{"formula": "HfZr4C4N(1 1 0) surface", "sg": "I4/mmm, tetragonal", "case": "9.3 Å thick film", "xc": "r²SCAN", "work function Φ [eV]": 3.5}
{"formula": "Ba4Ta2O9", "sg": "P6_3/m, hexagonal", "case": "Br_O center (4-fold site), 1 out of 18", "xc": "r2SCAN+rVV10", "remark": "doubtful: differences from other cells or methods may come from unequal k-meshes, smearings or other settings", "largest on-site spin moment [μ_B]": 0.281}
{"formula": "BeZn3S4", "sg": "I-42m", "xc": "r2SCAN+rVV10", "effective mass of electrons [mₑ]": 0.24}
{"formula": "CaCo2Si2(1 0 0) surface", "sg": "I4/mmm, tetragonal", "case": "7.7 Å thick film", "xc": "HSE06", "remark": "doubtful: it includes the strain energy of another functional's geometry", "surface energy γ [J/m²]": 2.0}
{"formula": "MgCd2Hg2Se5", "sg": "I-4m2", "case": "(100) surface, 6.5 Å film", "xc": "WC", "surface energy γ [J/m²]": 0.4}
{"formula": "LaFe2Si", "case": "slab model of the (11-20) surface, thickness: approx. 8 Å, indexing: ordered cell, substitution: Os for outermost Fe", "xc": "PBEsol", "mean NN distance [Å]": 2.420, "vertical distance between the top and bottom atoms [Å]": 6.823, "separation between a replacement atom and the closest atom in the rest of the thin film [Å]": 2.305}
{"formula": "CaNiCN(1 0 0) surface", "sg": "P4/nmm, tetragonal", "case": "8.6 Å thick film", "xc": "PBEsol", "DOS near EF (about ±0.2 eV) [states/eV per atom]": 0.448}
{"formula": "Ca2Pd2Si", "sg": "Fdd2", "case": "Ta substituting for Ca, 1 in 12", "xc": "r²SCAN", "lattice constant a [Å]": 9.822, "length of lattice vector b [Å]": 15.16, "c-axis length [Å]": 5.574, "average distance from the dopant site to its 15 nearest neighbors [Å]": 3.239, "relative change in volume per atom [%]": -1.282}
{"formula": "HfMoGa6", "sg": "P4/mmm", "case": "Ta substituting for Hf, 1 in 4", "xc": "PBEsol", "DOS near EF (about ±0.4 eV) [states/eV per atom]": 0.419}
{"formula": "Sc4As3S", "sg": "Cmmm, orthorhombic", "case": "neutral V_S center, cell size N_atoms = 32", "xc": "OFR2", "DOS near EF (about ±0.4 eV) [states/eV per atom]": 0.296}
{"formula": "beta-Sr2GeN2(1 1 0) surface", "case": "7.3 Å thick film", "xc": "rev-vdW-DF2", "ionization potential (IP) [eV]": 2.8}
{"formula": "In4AlP3Sb2(1 0 0) surface", "sg": "I-4m2, tetragonal", "case": "4.3 Å thick film", "xc": "HSE06", "ionization potential (IP) [eV]": 5.1}
{"formula": "CrIr3(0001) surface", "sg": "P6_3/mmc, hexagonal", "case": "4.3 Å thick film", "xc": "PBEsol", "work function Φ [eV]": 5.3}
{"formula": "SrSnO3", "sg": "R-3c", "case": "(11-20) surface, 11.5 Å film", "xc": "PBEsol", "electron affinity χ [eV]": 4.9}
{"formula": "Ba2Ru2AsPF2", "sg": "Imma, orthorhombic", "xc": "r²SCAN", "average bond length from As to its 4 closest atoms [Å]": 2.447}
{"formula": "ScPtZn", "sg": "P-62m, hexagonal", "xc": "PET-OMAD-S (machine-learned potential)", "volume [Å3/atom]": 17}
{"formula": "Ga3Al4P6Sb", "sg": "R3m", "case": "neutral P vacancy (site 2 of 6), 42-atom cell", "xc": "PBEsol", "DOS near EF (about ±0.4 eV) [states/eV per atom]": 0.087}
{"formula": "NaScS2(11-20) surface", "sg": "R-3m, rhombohedral", "case": "7.4 Å thick film", "xc": "TM", "ionization potential (IP) [eV]": 5.3}
{"formula": "TiNi2(10-10) surface", "sg": "P6_3/mmc, hexagonal", "case": "4.1 Å thick film", "xc": "MEAM (force field)", "surface energy γ [J/m²]": 2.7}
{"formula": "Pt4Te3Se5", "sg": "Pm, monoclinic", "xc": "r²SCAN", "remark": "doubtful: it includes the strain energy of another functional's geometry", "formation energy [eV atom⁻¹]": -0.4}
{"formula": "SrPt3Si2(10-10) surface", "sg": "P6_3/mmc, hexagonal", "case": "3.6 Å thick film", "xc": "HSE06", "work function Φ [eV]": 4.2}
{"formula": "YCo2Si2(1 0 0) surface", "sg": "I4/mmm, tetragonal", "case": "7.7 Å thick film", "xc": "r²SCAN", "DOS near EF (about ±0.2 eV) [states/eV per atom]": 0.773}
{"formula": "Mg6RhAg", "sg": "I4/mmm, tetragonal", "xc": "PBEsol", "DOS near EF (about ±0.4 eV) [states/eV per atom]": 0.350}
{"formula": "Ge6TeSe5(0 1 0) surface", "sg": "Cm, monoclinic", "case": "17.8 Å thick film", "xc": "r²SCAN", "mean NN distance [Å]": 2.547, "film thickness measured between the outermost atomic centers [Å]": 15.82, "closest atom–atom distance [Å]": 2.390}
{"formula": "VMo", "sg": "Fd-3m", "case": "(110) surface, 12.9 Å film", "xc": "HSE06", "DOS near EF (about ±0.2 eV) [states/eV per atom]": 0.729}
{"formula": "Ta2Se", "sg": "P4/nmm", "case": "Sb substituting for Ta (13-fold site), 6.25% Sb", "xc": "r2SCAN+D3(BJ)", "remark": "doubtful: the average over energy may be far from the value at the Fermi level itself, and can even change the other way", "DOS near EF (about ±0.4 eV) [states/eV per atom]": 0.427}
{"formula": "Al2SeSTe", "sg": "Cc, monoclinic", "xc": "HSE06", "volume [Å3/atom]": 27}
{"formula": "CsBaIrH6(1 1 0) surface", "sg": "F-43m, cubic", "case": "11.7 Å thick film", "xc": "HSE06", "ionization potential (IP) [eV]": 4.9}
{"formula": "BeZnTe2", "sg": "Pmn2_1, orthorhombic", "xc": "PET-MAD-S 1.6 (machine-learned potential)", "polycrystalline shear modulus in the Voigt-Reuss-Hill approximation [GPa]": 30.92, "VRH-averaged elastic modulus E [GPa]": 76.91, "Poisson's ratio from the Hill-averaged bulk and shear moduli": 0.244, "longitudinal wave speed cL in a polycrystal [km s⁻¹]": 4.123, "speed of sound (shear waves, polycrystal) [km s⁻¹]": 2.400, "elastic Debye temperature θD [K]": 269.4}
{"formula": "CaPS3", "sg": "R-3, rhombohedral", "case": "two-dimensional crystal, 1-layer slab", "xc": "HSE06+D3", "calculated energy band gap [eV]": 4.0}
{"formula": "CoNi2Sb", "sg": "P4/mmm, tetragonal", "case": "Si_Sb center, 1 out of 8", "xc": "r2SCAN+SOC", "DOS near EF (about ±0.4 eV) [states/eV per atom]": 0.840}
{"formula": "HfZr2TiN4", "sg": "P3m1, trigonal", "case": "neutral V_N center (next to 3 Hf and 3 Zr), pure-element reservoirs, 32-atom supercell", "xc": "HSE06", "remark": "doubtful: it includes the strain energy of another functional's geometry", "formation energy E_f [eV]": 3.6}